Calculated properties

Calculations on Ba3C (P63/mcm) (+1% biaxial strain in the (0001) plane, other dimensions held) with RPBE yield a density of states within about 0.2 eV of the Fermi level of 0.717 states/eV per atom, an energy relative to the unstrained cell of 1.091 meV/atom and a mean in-plane stress, positive in tension of 0.348 GPa.